Hf2S [P63/mmc], (11-20) surface, 5.0 Å film | DFT-PBEsol | average DOS within approximately ±0.2 eV of the Fermi level: 1.122 states/eV per atom